DFT results

Cs2MgS2 (Ibam) | r²SCAN+rVV10 | electron m* (∥ c) 0.33 m_0 | electron effective mass along the a axis 0.34 m_0 | conduction-band effective mass along b 0.36 m_0
C13H8BrNOS (P21) | r²SCAN+rVV10 | mn* at 3° to the bc-plane normal 20 m_0 | conduction-band effective mass along b 34 m_0
KAuPaTe3 (Cmcm) | r²SCAN+rVV10 | electron effective mass along the a axis 2.6 m_0 | conduction-band effective mass along b 13 m_0 | electron m* (∥ c) 26 m_0
low-temperature monoclinic BaBiO3 (P2_1/c, No. 14) | r2SCAN | mn* at 13° to the bc-plane normal 0.17 m_0 | electron effective mass at 13° from the c axis 0.30 m_0 | conduction-band effective mass along b 0.37 m_0
lithium iridium oxide (Li4IrO5) (I4/m, No. 87) | r2SCAN | in-plane (ab) electron effective mass 16 m_0 | electron m* (∥ c) 1.4 m_0
RbCuTeBr6 (C2) | r²SCAN+rVV10 | effective mass of electrons at an angle of 5° to [10−1] 3.4 m_0 | conduction-band effective mass along b 4.2 m_0 | effective mass of electrons at an angle of 2° to [101] 4.3 m_0
CaNi3(CO3)4 (R32, No. 155) | r²SCAN+U | in-plane (ab) electron effective mass 5.6 m_0 | electron m* (∥ c) 13 m_0
calcium vanadium oxide (CaV5O7) (P2_1/c, No. 14) | r²SCAN+U | conduction-band effective mass along the [101] axis 4.5 m_0 | conduction-band effective mass along b 17 m_0
NbP2S8 (P-4n2, No. 118) | r2SCAN | in-plane (ab) electron effective mass 2.0 m_0 | electron m* (∥ c) 5.5 m_0
BaLaMnSnO6 (Cm) | r²SCAN+U | mn* at 6° to the bc-plane normal 0.92 m_0 | conduction-band effective mass along b 1.1 m_0 | electron effective mass at 6° from the c axis 1.7 m_0
SrAg2SiSe4 (I222, No. 23) | r²SCAN+rVV10 | electron effective mass along the a axis 0.15 m_0 | conduction-band effective mass along b 0.25 m_0 | electron m* (∥ c) 0.38 m_0
sodium iridium chloride (NaIrCl6) (C2/c, No. 15) | r²SCAN+rVV10 | effective mass of electrons at an angle of 14° to [101] 3.3 m_0 | conduction-band effective mass along b 5.3 m_0 | mn* at 22° to the bc-plane normal 6.2 m_0